Ca1 F7 V1 (space group P2₁/m, no. 11), conduction-band electrons by HSE06 + spin-orbit coupling (remark: The electrons are so heavy that they may hop rather than move in bands, which the calculation assumes) → maximum power factor per unit relaxation time (PF/τ) at 300 K 7.0 ×10¹⁰ W/(m K² s), maximum power factor per unit relaxation time (PF/τ) at 600 K 5.8 ×10¹⁰ W/(m K² s), maximum power factor per unit relaxation time (PF/τ) at 900 K 4.4 ×10¹⁰ W/(m K² s)
NaLuS2 (space group R-3m), electrons by r2SCAN + spin-orbit coupling → maximum power factor per unit relaxation time (PF/τ) at 300 K 13 ×10¹⁰ W/(m K² s), maximum power factor per unit relaxation time (PF/τ) at 600 K 36 ×10¹⁰ W/(m K² s), maximum power factor per unit relaxation time (PF/τ) at 900 K 65 ×10¹⁰ W/(m K² s)